First-principles data

| Formula | Symmetry | System | Theory | Remark | Result | measured |
|---|---|---|---|---|---|---|
| TiMg₂SiN₄ | Pmn2₁ | - | revTPSS | - | volume 11.6 A^3/atom | - |
| L12 Pt3Sn | Pm-3m | Au substituting for Pt, 3.7% Au | vdW-DF3-opt2 | - | density of states within about 0.4 eV of the Fermi energy 0.310 states/eV per atom | - |
| Al₃In₄P₅Sb₂ | Cm | - | PET-OMat-S (machine-learned potential) | - | formation energy from the elements -0.27 eV per atom | - |
| γ′-AlNi₃ | - | Pb atom occupying a Ni lattice site (Pb_{Ni}), 1 of 24 replaced | HSE06 | doubtful: the cell isn't fully relaxed | density of states within about 0.4 eV of the Fermi energy 0.287 states/eV per atom; near-EF spin polarization -0.39 %; total spin moment per cell 8.55 μ_B; maximum local spin moment 0.776 μ_B | - |
| Pb₄Rb₃CsBr₁₂ | Im3̄m | - | SCAN | - | hole effective mass (harmonic mean over directions) 0.175 mₑ | - |
| InTi₄N₃ | P6₃/mmc | O atom occupying a N lattice site (O_{N}) (site 1 of 2), x_O = 4.17% | r2SCAN | - | cell length a 3.028 Å; unit-cell edge length c 23.84 Å; average distance from the dopant site to its 6 nearest neighbors 2.201 Å; change in cell volume per atom 0.158 % | - |
| NiPSe₃ | R3̄ | free-standing 2D crystal, 1 ML | HSE06+D3 | not the ground state | maximum local spin moment 1.482 μ_B | - |
| CuCo₂Zr₂(100) surface | P4/mbm | 13.2 Å thick | HSE06 | - | density of states within about 0.2 eV of the Fermi energy 0.766 states/eV per atom | - |
| Pd₂PtLa₂(001) surface | Immm | 12.1 Å thick | HSE06 | - | density of states within about 0.2 eV of the Fermi energy 0.570 states/eV per atom | - |
| wolframite InTaO4 | P2/c | - | vdW-DF2 | - | calculated largest gap near EF 3.600 eV; calculated energy separation between the highest filled and lowest empty states 3.600 eV | - |
| Sc₂Ba₂O₅ | Ima2 | neutral O-site vacancy (V_{O}) (6-fold site), cell size N_atoms = 36 | r2SCAN | - | mean outward NN displacement Δr around the defect 0.166 Å; largest host-atom relaxation distance 0.792 Å | - |
| Zn3Se2Te | P3m1 | neutral Cu interstitial, 24-atom cell | TM | doubtful | total spin moment per cell 0.008 μ_B; maximum local spin moment 0.001 μ_B | - |
| Ni₂MnSc₃ | P4/mmm | - | MACE-MPA-0 (machine-learned potential) | - | G_VRH 36.95 GPa; modulus of elasticity (Hill average) 93.83 GPa; stiffness matrix element C11 131.5 GPa; stiffness matrix element C12 50.59 GPa; stiffness matrix element C13 45.83 GPa; stiffness matrix element C33 81.82 GPa | - |
| InNaSb | P1 | Sn atom occupying a Sb lattice site (Sn_{Sb}) (8-fold site), 1 of 12 replaced | r2SCAN+SOC | - | calculated energy separation between the highest filled and lowest empty states 0.000 eV | - |
| Bi₂Mg₂Ba | I4/mmm | - | PET-OMAD-S (machine-learned potential) | - | bulk modulus 32 GPa | - |
| Ga₄Ir₂Sr₃(010) surface | C2/m | 8.9 Å thick | HSE06 | - | electron work function 3.25 eV | - |
| Tl₂KCsSe₄ | I422 | - | LDA | - | bulk modulus 25 GPa | - |
| Al₂LaC₂ | P3̄m1 | neutral La-site vacancy (V_{La}), cell size N_atoms = 30 | r2SCAN | - | density of states within about 0.4 eV of the Fermi energy 0.174 states/eV per atom | - |
| MgPtPdGe | F-43m | - | MS-B86bl | doubtful: it includes the strain energy of another functional's geometry | formation energy from the elements -0.60 eV per atom | - |
| YAsO(100) surface | Imm2 | 3.9 Å thick | SG4 | doubtful: it includes the strain energy of another functional's geometry | surface formation energy 0.75 J/m^2 | - |
| Al₂AuTi₃(010) surface | Cmmm | 17.6 Å thick | PBEsol | - | electron work function 4.19 eV | - |
| γ-Ni | - | Nb at a substitutional site (Nb_{Ni}), 1 of 27 replaced | OFR2 | doubtful | total spin moment per cell 12.97 μ_B | - |
| Al₂Ti(001) surface | I4₁/amd | 6.0 Å thick | r2SCAN | - | calculated band-gap energy 0.00 eV | - |
| NiCuSrP₂ | I4̄m2 | - | PBEsol+DMFT | - | maximum PM-phase persistent d-shell moment 0.066 μ_B; maximum short-time (τ = 0) d-shell moment 0.954 μ_B | - |
| Sn₄Se₃STe₄ | Cm | - | rVV10 | - | density of states within about 0.4 eV of the Fermi energy 0.291 states/eV per atom; alloy formation enthalpy from the P21/m parent compounds SnSTe and SnSeTe 0.603 meV per atom | - |
| ZnCdO₂ | P3m1 | neutral O-site vacancy (V_{O}) (site 4 of 6), vs. pure elements, 36 atoms/cell | SevenNet-0 (machine-learned potential) | - | defect formation enthalpy ΔHf 3.82 eV | - |
| PuIn | P4/mmm | (110) surface, 11.0 Å film | LDA | - | surface formation energy 1.19 J/m^2 | - |
| AlCo₂Ta(110) surface | Fm3̄m | 4.2 Å thick | HSE06 | - | density of states within about 0.2 eV of the Fermi energy 0.218 states/eV per atom; near-EF spin polarization -70.02 %; maximum local spin moment 1.566 μ_B | - |
| CaAgGe2 | P21/m | (010) surface, 4.2 Å film | PBEsol | - | calculated band-gap energy 0.00 eV | - |
| HfAuCuIn | - | (110) film, about 9 Å thick, with Ag for the outermost Cu | HSE06 | - | density of states within about 0.2 eV of the Fermi energy 0.322 states/eV per atom | - |
| Ba3ZrCr2O9 | P-3m1 | neutral O vacancy (next to 2 Cr), 30-atom cell | HSE06 | - | density of states within about 0.4 eV of the Fermi energy 0.080 states/eV per atom; near-EF spin polarization 100 %; total spin moment per cell 10 μ_B; maximum local spin moment 2.235 μ_B | - |
| chalcopyrite SnCdAs₂ | - | - | r2SCAN | - | cell length a 6.152 Å; unit-cell edge length c 12.00 Å | a = 6.093 Å |